First-principles data

HSE run on IrCuK₂H₆ (space group P-3m1), (11-20) face, 8.4 Å film finished: z_max − z_min of the slab's atomic positions = 7.990 angstrom, smallest interatomic separation = 1.663 angstrom
GGA-PBEsol run on Zr2Nb, (100) film, about 8 Å thick, with V for the outermost Nb finished: mean density of states in a window of roughly ±0.2 eV centred on EF = 1.541 states/eV per atom
GGA-PBEsol run on La3Au8In3 (space group P-1) finished: a-axis length = 4.625 angstrom, unit-cell edge length b = 8.754 angstrom, unit-cell edge length c = 8.754 angstrom
DFT-LDA run on CaPS₃, neutral missing P atom (VP) in a sheet, 40-atom cell finished: cell spin magnetic moment = 1 Bohr magnetons, largest local spin magnetic moment μ_spin = 0.267 Bohr magnetons
HISS+SOC run on AgLa₂P₂O (space group C2/m), (110) face, 8.0 Å film finished: electron affinity = 2.15 eV
HSE06+D3(BJ) run on Ga8Te3SeS4 (space group P1) finished: theoretical largest spacing between adjacent energy levels near the Fermi level = 1.330 eV, theoretical highest occupied to lowest unoccupied eigenvalue gap = 1.330 eV
r²SCAN run on Cu₂Y₂O₅ (space group C2/m), (010) face, 3.9 Å film finished: surface energy γ = 1.27 J m⁻²
r²SCAN+D3(BJ)-ATM run on In₂ScYN₄ (space group I4/mmm), neutral missing Y atom (VY), 32-atom cell finished: cell spin magnetic moment = 3 Bohr magnetons, largest local spin magnetic moment μ_spin = 0.410 Bohr magnetons
r²SCAN+rVV10 run on Ni5InTe (space group P4/mmm), neutral Ni-on-Te antisite, 28-atom cell, from the pure elements finished: formation energy E_f = 2.05 eV
vdW-DF3-opt1 run on Ag3SbO4 (space group P-43n) finished: mean density of states in a window of roughly ±0.4 eV centred on EF = 0.400 states/eV per atom
HSE run on LaYAgCu (space group F-43m), (110) surface, 5.1 Å film finished: mean density of states in a window of roughly ±0.2 eV centred on EF = 0.865 states/eV per atom
r²SCAN run on GaIr₂Ti (space group I4/mmm) finished: a-axis length = 4.078 angstrom, unit-cell edge length c = 6.883 angstrom, ρ = 14.57 g/cm³, average nearest-neighbor distance = 2.668 angstrom, mean separation ⟨d⟩ between titanium and its 12 closest neighbors = 2.740 angstrom